DFT results

According to r²SCAN, HfNi15Al4 (P4/mmm) has a stiffness matrix element C11 of 286 GPa, a stiffness matrix element C12 of 154 GPa, a stiffness matrix element C13 of 165 GPa, a stiffness matrix element C33 of 270 GPa, a stiffness matrix element C44 of 145 GPa and a stiffness matrix element C66 of 138 GPa.
According to HSE, K2AgAsCl6 (R-3) has a computed bandgap energy of 2.45 eV.